First-principles data

decomposition of chemisorbed or physisorbed Ti(NH3)I4 to surface-bound Ti(NH2)I4 and H on N/Ti-terminated TiN(100)
functional: optB88-vdW//rev-vdW-DF2
remark: the same calculation in rev-vdW-DF2 missed its lab check
activation energy (Ea) relative to the adsorbed reactant state: 1.64 eV

amorphous In-Zn oxide (In:Zn = 1:3), O atom (bonded to 1 In and 3 Zn at 2.00 to 2.20 Å), defect-free, quenched sample 2
functional: HSE06 on r2SCAN geometries
remark: such values missed their lab check; a learned potential made the glass
C_Q(¹⁷O): 4.59 MHz

OH⁻-induced rupture of the Ge–Ge bond in the model SiGe cluster Ge(SiH3)2(OH)-GeH3 in water, 3 further explicit waters, etchant at 1 mol/L, associative path
functional: r2SCAN-D4/SMD//B3LYP-D4
remark: this method missed its lab check; the change with temperature is unreliable; ωB97M-V's barriers for Ge and SiGe are far above those from measured etch rates
log₁₀(k_TST/s⁻¹) per bond (80 °C, [etchant] = 1 M): -1.7

amorphous SiO2 with 2.1 OSiMe3 and 2.1 OH per nm², surface C atom (bonded to 3 H, and to C of the adsorbate; 0.4 Å above the adsorbate-free surface's top heavy atom) beside reacted HCOOH (turned into C2H5O2 (with CH3 from the slab, on Si)), coverage 0.69 per nm²
functional: r2SCAN on r2SCAN+rVV10 geometries
remark: one small patch, and a learned potential made the glass; the surface is metastable, as it has a lower form; other products may be lower
Bader atomic charge q(C) in the electronic ground state: -0.01 e
net Bader charge of the core-ionized carbon atom, core-hole charge included: -1.11 e